First-principles data

Pd6CuAs (space group I4/mmm) by DFT-PBEsol => ΔE_f -0.19 eV/atom
LaNiBi (space group F-43m), (110) surface, 4.7 Å film by DFT-r2SCAN => electron affinity χ 2.53 eV
tetragonal Ag8 Y1 (101) surface (space group I4/mmm, tetragonal), film 7.6 angstroms in thickness by DFT-HSE06 => theoretical E_gap 0.00 eV
tetragonal Cu2ZnSnSe4 (copper zinc tin selenide) (space group I-42m, tetragonal) by DFT-r2SCAN => lattice parameter a 5.691 angstrom, c 11.42 angstrom [experiment: a = 5.681, c = 11.34 Å (stannite, 300 K)]